Calculated properties

[PBE] CuRh2S4 (I41/amd), neutral Cu vacancy, 28-atom cell, from the pure elements: ΔEf = 1.40 eV
[PBE+D3(BJ)] W3MoS8 (Pmm2), neutral S-on-W antisite (site 1 of 3), 24-atom cell, from the pure elements: ΔEf = 5.73 eV